When the band of the twist of CH2 bonded to two Mo and N (one mode per cell) at the reacting site after the step NMe2* → MeN=CH2* + H* (earlier: NMe2 is adsorbed alone) on adsorbate-free Mo(110) (cell covering 1.1 square nanometres) is calculated with rev-vdW-DF2 (remark: not checked against measurements; the product may have lower forms), the infrared intensity per cell for polarization perpendicular to the surface is 2.4 km/mol. When the band of the rock of CH3 bonded to C (mixed with the C-C stretch of CH3 bonded to C; 2 modes per cell) at the reacting site after the step O-SiMe3* + SiH2(NEt2)2 → O-SiH2(NEt2)* + SiMe3(NEt2) (earlier: SiMe3(NMe2) binds at O-H and loses NMe2 as HNMe2) on α-cristobalite SiO$_2$(101) slab bearing 4.9 single silanols (≡Si-OH) per square nanometer of surface (cell covering 1.6 square nanometres) is calculated with rev-vdW-DF2 (remark: not checked against measurements; the product may have lower forms), the infrared intensity per cell for polarization perpendicular to the surface is 83 km/mol. When the band of the bend of NH bonded to two Si (mixed with the antisymmetric Si-N stretch of NH bonded to two Si; the 2nd highest in wavenumber of 3 such; one mode per cell) at the reacting site after the step N-H* + B2H6 → N-B2H5* + H2 on β-Si$_3$N$_4$(0001) surface terminated with 6.0 NH$_2$ and 6.0 NH per nm² (cell covering 1.5 square nanometres) is calculated with DFT-PBEsol (remark: not checked against measurements; the product may have lower forms; rough, from few k-points), the total in-plane IR intensity per cell (both components added) is 310 km/mol. When the band of the antisymmetric deformation of CH3 bonded to Si (mixed with the umbrella of CH3 bonded to N; 7 modes per cell) at the reacting site after the step SiMe3(NMe2) → SiMe3* + NMe2* on adsorbate-free Au(111) (cell covering 1.2 square nanometres) is calculated with r2SCAN+rVV10 (remark: not checked against measurements; the real surface's full reconstruction is left out; the product may have lower forms), the infrared intensity per cell for polarization perpendicular to the surface is 2.9 km/mol. We ran r2SCAN+rVV10 on the band of the Ga-O stretch of O bonded to Ga and Mo (mixed with the Mo-O stretch of O bonded to Ga and Mo; one mode per cell) at the reacting site after the step O-MoO2Cl* + H2O → O-MoO2(OH)* + HCl (earlier: MoO2Cl2 binds at O-H and loses Cl as HCl) on a-InGaZnO$_4$ terminated by OH at an areal density of 6.9 nm⁻² (cell covering 1.2 square nanometres) (remark: not checked against measurements; one small patch, and a learned potential made the glass; the product may have lower forms) and found that its infrared intensity per cell for polarization perpendicular to the surface is 13 km/mol. When the band of the umbrella of GeH3 bonded to Ge (2 modes per cell) at the reacting site after the step Ge2H6(g) → GeH3* + GeH3* (at the two atoms of one dimer (bare Ge and bare Ge)) on H/Ge(001)-(2×1) (fully covered apart from the reacting sites) (cell covering 2.6 square nanometres) is calculated with DFT-PBEsol (remark: not checked against measurements; the product may have lower forms; rough, from few k-points), the total in-plane IR intensity per cell (both components added) is 300 km/mol. We ran r2SCAN+rVV10 on the band of the bend of OH bonded to two Al (the 3rd highest in wavenumber of 3 such; 2 modes per cell) at the reacting site before the step Ru(dmbd)(CO)3 → Ru(dmbd)(CO)2* + CO (dmbd = 2,3-dimethylbutadiene) on hydroxylated alpha-Al$_2$O$_3$ (0001) carrying 15.3 × 10¹⁴ bridging OH/cm² (cell covering 1.4 square nanometres) (remark: not checked against measurements; less sure, as it couples to atoms that were held) and found that its infrared intensity per cell for polarization perpendicular to the surface is 4.6 km/mol. We ran rev-vdW-DF2 on the band of the rock of CH3 bonded to Si (the 3rd highest in wavenumber of 3 such; one mode per cell) at the reacting site after the step Si-H* + SiMe3(NMe2) → Si-SiMe3* + HNMe2 on H–Si(100)(2×1) with one Si–H bond per dimer atom (cell covering 1.2 square nanometres) (remark: not checked against measurements; the product may have lower forms) and found that its infrared intensity per cell for polarization perpendicular to the surface is 0.0 km/mol. When the band of the antisymmetric C-H stretch of CH3 bonded to Si (6 modes per cell) at the reacting site after the step O-H* + SiMe3(NMe2) → O-SiMe3* + HNMe2 on AlN(10-10) surface with each top-layer Al capped by one OH and each top-layer N by one H (cell covering 0.9 square nanometres) is calculated with DFT-PBEsol (remark: not checked against measurements; the product may have lower forms; rough, from few k-points), the total in-plane IR intensity per cell (both components added) is 30 km/mol. We ran r2SCAN+rVV10 on the band of the O-H stretch of hydrogen-bonded OH bonded to two Hf (the highest in wavenumber of 3 such; one mode per cell) at the reacting site after the step O-H* + TaCl5 → O-TaCl4* + HCl on hydroxylated monoclinic HfO2(-111), with 2.3 terminal OH and 2.3 bridging OH per nm² (1.3 nm² cell) (remark: not checked against measurements; the product may have lower forms) and found that its infrared intensity per cell for polarization perpendicular to the surface is 260 km/mol. We ran DFT-PBEsol on the band of the rock of CH3 bonded to Ir (mixed with the rock of CH3 bonded to Ga; 2 modes per cell) at the reacting site after the step GaMe3 → GaMe2* + Me* on bare Ir(111) (1.0 nm² cell) (remark: not checked against measurements; the product may have lower forms) and found that its infrared intensity per cell for polarization perpendicular to the surface is 1.1 km/mol. We ran r2SCAN+rVV10 on the band of the in-plane vibration of H bonded to three Ru (the lower in wavenumber of 2 such; one mode per cell) at the reacting site after the step C5H5* → C5H4* + H* (earlier: Cp is adsorbed alone) on adsorbate-free Ru(0001) (cell covering 1.0 square nanometres) (remark: not checked against measurements; the product may have lower forms) and found that its infrared intensity per cell for polarization perpendicular to the surface is 0.0 km/mol. When the band of the C-C stretch of CH3 bonded to C (mixed with the wag of CH2 bonded to C and Ru; rock of CH2 bonded to C and Ru; the higher in wavenumber of 2 such; one mode per cell) at the reacting site after the step Ru(dmbd)(CO)3 → Ru(dmbd)(CO)2* + CO* (dmbd = 2,3-dimethylbutadiene) on adsorbate-free Al(111) (cell covering 1.1 square nanometres) is calculated with r2SCAN+rVV10 (remark: not checked against measurements; the product may have lower forms), the infrared intensity per cell for polarization perpendicular to the surface is 0.1 km/mol.